Simulation summary

Task: estimate the r2SCAN result for substitutional Sn on Ni sites at the (011) twin boundary of MnP-type NiSi (one solute per 0.66 nm² of boundary area) (remark: not checked against measurements).
Answer: Δ(2γ_int) per solute atom in the Rice-Wang model, solute in the as-cleaved position (negative = embrittling) -2.86 eV, areal change in separation energy caused by the solute, with no solute rearrangement to other sites on the fracture surface -0.69 J/m2 and surface binding energy of the solute with respect to a substitutional site in bulk NiSi, solute left in place on cleavage, negative for binding -3.80 eV

Task: estimate the HSE06 on r²SCAN geometries result for a struck Te lattice atom in Sb2Te3 (tetradymite structure, recoiling atom with 3 Sb bonds, 140-atom supercell, 0 K, at the r2SCAN+rVV10 lattice, about 3° off the reversed bond vector of one neighbour, 86° from the nearest bond, 122° from the c axis, trajectory line 1.2 Å from the Te atom 3.7 Å ahead, single trajectory, PKA energy 11.9 eV) (remark: not checked against measurements).
Answer: stored defect energy after relaxation 2.81 eV